Calculated properties

## tetragonal AgAlLaY (P4mm), (110)-oriented surface, 5.0 Å film
DFT-r2SCAN results
DOS within ~0.2 eV of EF: 1.132 states/eV per atom